DFT results

compound & system & functional & remark & band composition (share of the assigned motion) [%] \\
\hline
(101)-oriented alpha-cristobalite SiO$_2$ with 4.9 Q3 Si-OH surface sites per nm² & band of the rock of CH3 bonded to N (mixed with the antisymmetric N-C stretch of CH3 bonded to N; the 4th highest in wavenumber of 4 such; one mode per cell) at the reacting site after the step O-SiMe3* + SiH(NMe2)3 → O-SiH(NMe2)2* + SiMe3(NMe2) (earlier: SiMe3(NMe2) binds at O-H and loses NMe2 as HNMe2), lateral cell size 1.6 nm² & r2SCAN+rVV10 & the product may have lower forms & 66 \\
NH$_2$/NH-terminated β-Si$_3$N$_4$(0001) (6.0 NH$_2$ nm⁻², 6.0 NH nm⁻²) & band of the wag of NH2 bonded to Hf and Si (mixed with the Si-N stretch of NH2 bonded to Hf and Si; the 2nd highest in wavenumber of 3 such; one mode per cell) at the reacting site after the step N-HfCl3* + N2H4 → N-HfCl2(NHNH2)* + HCl (earlier: HfCl4 binds at N-H and loses Cl as HCl), lateral cell size 1.5 nm² & r2SCAN+rVV10 & the product may have lower forms & 65 \\